Task: estimate the r2SCAN result for an O atom (bonded to 3 In and 1 Zn; 3.26 Å from the defect) at interstitial H (charge -1; as a hydroxyl; nearest metals In at 2.4 Å, In at 2.5 Å, Ga at 2.6 Å, Zn at 2.7 Å and Zn at 2.8 Å) in In-Ga-Zn oxide (amorphous, 3:1:2 metal atomic ratio) (remark: such values missed their lab check; a learned potential made the glass; metals trap two of the electrons, and in HSE06 such forms are almost never as stable as charge +1).
Answer: nuclear quadrupole coupling constant C_Q of ¹⁷O -1.87 MHz and electric-field-gradient (EFG) asymmetry η 0.35